DFT results

crystal & theory & nearest-neighbor Rh-Rh distance (shortest) [Å] \\
\hline
Σ73 (830)[001] symmetric tilt grain boundary in fcc Rh & r2SCAN meta-GGA & 2.33 \\